Simulation summary

## aqueous cleavage of the Si-H bond of SiH-H on an edge of a ten-atom cage cut from silicon and capped with H, as on a (100) face (a cluster model of silicon) by OH⁻ with N(CH3)4⁺, 3 more waters included explicitly, 1 mol dm⁻³ etchant with its components already associated, proceeds associatively
r2SCAN-D4/SMD//B3LYP-D4 results
remark: this method missed its lab check
Gibbs energy of the reactant complex relative to the separated reactants (25 °C): 29.1 kJ/mol
Gibbs energy of the first transition state relative to the separated reactants (Si-O forms, 25 °C): 48.4 kJ/mol
Gibbs energy of the first intermediate relative to the separated reactants (adduct, 25 °C): 22.0 kJ/mol
Gibbs energy of the second transition state relative to the separated reactants (Si-H breaks, 25 °C): 54.5 kJ/mol
Gibbs energy of the second intermediate relative to the separated reactants (with the bond broken and a new group on the center, 25 °C): 38.5 kJ/mol
Gibbs energy of the product complex relative to the separated reactants (25 °C): -59.9 kJ/mol

## aqueous-phase scission of the aluminum–antimony bond in AlCl₂(H₂O)-SbH₂ (a molecular model for AlSb) by H₃PO₄, 3 additional explicit water molecules, 1 M etchant, pathway in which the metal first binds the incoming group
ωB97M-V/SMD//B3LYP-D4 results
remark: this method missed its lab check; includes the metal's uptake of water; the metal may hold too few waters
Gibbs energy of the reactant complex relative to the separated reactants (25 °C): 6.5 kJ/mol
Gibbs energy of the first transition state relative to the separated reactants (Al-O forms and H transfer, 25 °C): 24.8 kJ/mol
Gibbs energy of the intermediate relative to the separated reactants (with the bond whole and a new group other than water on the metal, 25 °C): -24.8 kJ/mol
Gibbs energy of the second transition state relative to the separated reactants (Al-Sb breaks and 2 H transfers, 25 °C): 8.4 kJ/mol
Gibbs energy of the product complex relative to the separated reactants (25 °C): -117.0 kJ/mol

## the aqueous cleavage of the Si-O bond of Si(OSiH3)(OH)2-OSiH3 (a cluster model of SiO2) by OH⁻, 2 further explicit waters, etchant at 1 mol/L, associative path
DLPNO-CCSD(T)/CBS//B3LYP-D4 plus ωB97M-V/SMD solvation results
remark: this method missed its lab check
Gibbs energy of the reactant complex relative to the separated reactants (25 °C): -26.0 kJ/mol
Gibbs energy of the first transition state relative to the separated reactants (Si-O forms and H transfer, 25 °C): 32.1 kJ/mol
Gibbs energy of the intermediate relative to the separated reactants (adduct, 25 °C): -10.6 kJ/mol
Gibbs energy of the second transition state relative to the separated reactants (Si-O breaks, 25 °C): 21.2 kJ/mol
Gibbs energy of the product complex relative to the separated reactants (25 °C): -22.4 kJ/mol

## Si-O bond-breaking step in wet etching of SiO₂ (modeled by the Si(OH)₂F-OSiH₃ cluster) by liquid water, cluster-continuum, 1 added explicit waters, pure H2O, addition–elimination via an adduct
PBE0-D3(BJ)/SMD//B3LYP-D4 results
remark: this method missed its lab check
Gibbs energy of the reactant complex relative to the separated reactants (25 °C): 3.8 kJ/mol
Gibbs energy of the first transition state relative to the separated reactants (Si-O forms, 25 °C): 42.6 kJ/mol
Gibbs energy of the first intermediate relative to the separated reactants (adduct, 25 °C): 39.1 kJ/mol
Gibbs energy of the second transition state relative to the separated reactants (2 H transfers, 25 °C): 78.6 kJ/mol
Gibbs energy of the product complex relative to the separated reactants (25 °C): 20.8 kJ/mol